Task: estimate the py-sc-fermi, on r2SCAN's energies with HSE06's band edges result for chalcopyrite MgGeAs₂ (remark: or more).
Answer: distance of the Fermi level below the conduction band edge (E_c − E_F) at room temperature 0.76 eV